Computed values

Crystal & Space group & Method & Energy separation ΔE to the next valence band [eV] \\
\hline
C14H16O3S & P-1 & r2SCAN+rVV10 & 0.00 \\